First-principles data

## orthorhombic MoW in No. 65, ε_[001] = +1.6%, uniaxial
PET-OMat-S (machine-learned potential) results
lowest zone-center optical phonon frequency (negative if imaginary): 131.6 cm-1

## tetragonal Al2ScLaO6 in No. 121
PBEsol results
cell volume per atom: 10.1 Å3/atom

## RuNi in P4/mmm, +3% shear strain between [001] and [100]
LDA results
remark: without LO-TO splitting
ω_max(Γ): 257 cm-1

## cubic Ru3LuC in No. 221, under biaxial strain of -2.4% in the (110) plane
r2SCAN+SOC results
mean density of states in a window of roughly ±0.2 eV centred on EF: 0.589 states/eV per atom